Simulation summary

| formula | functional | result |
|---|---|---|
| interface of aluminum phosphide with In₀.₀₆₂₅Al₀.₀₆₂₅Ga₀.₈₇₅P (substrate: GaP(001)) | HSE06 + SOC | E_c(In₀.₀₆₂₅Al₀.₀₆₂₅Ga₀.₈₇₅P) - E_c(AlP) 0.554 eV; E_v(AlP) - E_v(In₀.₀₆₂₅Al₀.₀₆₂₅Ga₀.₈₇₅P) -0.591 eV; calculated bandgap of AlP 2.204 eV; calculated bandgap of In₀.₀₆₂₅Al₀.₀₆₂₅Ga₀.₈₇₅P 2.167 eV |
| interface of magnesium telluride with CdₓMg₁₋ₓTe (x = 0.4375) (substrate: CdTe(001)) | HSE06 + SOC | E_c(Cd₀.₄₃₇₅Mg₀.₅₆₂₅Te) - E_c(MgTe) -0.489 eV; E_v(MgTe) - E_v(Cd₀.₄₃₇₅Mg₀.₅₆₂₅Te) -0.306 eV; calculated bandgap of MgTe 2.935 eV; calculated bandgap of Cd₀.₄₃₇₅Mg₀.₅₆₂₅Te 2.139 eV |